DFT results

Compound & Symmetry & Case & Functional & Remark & Result \\
\hline
monoclinic hafnium oxide & P2$_1$/c & substitutional Cu on the Hf site, charge 0, spin 1/2, about C1 symmetry, nucleus: Cu with 4 O at 1.81 to 1.89 Å, part of the defect, 3.06 Å from the atom with the most spin & r²SCAN on HSE06 geometries & a lower, rearranged state exists & site spin magnetisation (Voronoi-cell integration) 0.002 electrons \\
non-polar orthorhombic (Pbcn) HfO2 with Ce on 12.5% of the cation sites, with the dopants filling adjacent cation planes in turn, normal to the polar phase's b axis & - & Hf$_{28}$Ce$_4$O$_{64}$ supercell, cell shape and volume relaxed to zero stress & r²SCAN & - & shortest axis of the pseudocubic unit cell 4.985 Å; intermediate axis length of the pseudocubic unit cell 5.255 Å; length of the longest pseudocubic cell edge 5.723 Å \\